Q: What does DFT (PBEsol) give for Ni (nickel) (remark: doubtful)?
A: The magnetic moment per atom is 0.60 μB per atom.
Experimentally, it has a saturation moment per atom of 0.61 μB (fcc, 0 K).

Q: What does HSE06 hybrid DFT give for an ordered Cd0.2Hg0.4Zn0.4Se(11-20) slab (R3m) (thickness t = 4.2 Å)?
A: The surface energy per unit area is 0.17 J m-2.